DFT results

Ba3MgO (Pm-3m); LDA; electronic DOS in a window of about ±0.4 eV centered on the Fermi energy: 0.885 states/eV per atom
ZnAgNiLa$_{2}$ (P2$_{1}$/m), (001)-oriented surface, 6.9 Å thin film; WC; vacuum work function: 2.45 eV
NiLaN (P4$_{2}$/mmc); MS0; electronic DOS in a window of about ±0.4 eV centered on the Fermi energy: 0.343 states/eV per atom
Zn$_{2}$BeS$_{3}$ (Imm2), (010)-oriented surface, 11.0 Å thin film; HSE06; computed E$_{gap}$: 4.03 eV
In2SeS (Pmn21), (110) surface, 11.4 Å film; LDA; E$_{vac}$ − E$_{CBM}$: 5.04 eV
Ca2BiAs (P4/mmm), (110) surface, 7.5 Å film; HLE17; electronic DOS in a window of about ±0.2 eV centered on the Fermi energy: 0.673 states/eV per atom
MoV$_{5}$ (C2/m), (100)-oriented surface, 11.0 Å thin film; HSE06; computed E$_{gap}$: 0.00 eV
Cr$_{15}$Sb (Immm), near pair; HSE06 (remark: doubtful: it includes the strain energy of another functional's geometry); pairwise interaction energy ΔE$_{int}$ (positive = repulsive): 0.600 eV